r2SCAN+rVV10 with HSE06 band edges run on monolayer MoSe₂ on a Mg(0001) electrode (remark: this method failed a lab check: a barrier's change between two contacts, against spectra) finished: barrier height ΦBn = 0.584 eV, barrier height ΦBp = 1.22 eV